crystal & symmetry & system & theory & remark & specific surface energy [J m-2] \\
\hline
CsIO$_3$ (1 1 0) surface & No. 31 & 15.0 Å film & N12 & doubtful: it includes the strain energy of another functional's geometry & 0.14 \\
TiCu8 & I4/mmm & (110) surface, 10.9 Å film & EAM (force field) & - & 1.48 \\
V$_8$AlGe$_2$ (1 1 0) surface & No. 12 & 7.9 Å film & MACE-MPA-0 (machine-learned potential) & - & 2.36 \\
AlBiS2 & R-3m & (11-20) surface, 8.7 Å film & HISS & doubtful: it includes the strain energy of another functional's geometry & 0.53 \\
ordered CdSe$_{0.6}$Te$_{0.4}$ (0 1 0) surface & No. 160 & 6.6 Å film & DFT-PBEsol & - & 0.31 \\
YRhSb & F-43m & (110) surface, 9.1 Å film & AM05 & doubtful: it includes the strain energy of another functional's geometry & 1.19 \\
RbKPtTe$_2$ (1 0 0) surface & No. 44 & 4.0 Å film & DFT-HSE06 & doubtful: it includes the strain energy of another functional's geometry & 0.51 \\
Ta$_2$Co$_6$B (1 1 1) surface & No. 225 & 16.9 Å film & MACE-MPA-0 (machine-learned potential) & - & 2.45 \\